Simulation summary

Q: What does r2SCAN+rVV10 give for the (0001) surface of α (corundum, R-3c) Ga2O3 (with water at a chemical potential of -1.0 eV from a free molecule's energy at 0 K, lowest termination found) (remark: this method missed its lab check)?
A: The excess surface energy is 1.15 J/m2.

Task: estimate the r2SCAN+rVV10 result for the (-201) surface of θ (C2/m) Al2O3 (with water at a chemical potential of -1.0 eV from a free molecule's energy at 0 K, lowest termination found) (remark: this method missed its lab check).
Answer: excess surface energy 0.75 J/m2